Task: estimate the r²SCAN result for PbK2F4 [No. 55].
Answer: electron effective mass 0.96 m_e